DFT results

We ran r2SCAN+rVV10 on a film of WC (10-10) on Cu2O (110) and found that its closest atomic contact across the interface is 1.89 Å and its potential step due to the interface dipole is 0.823 eV.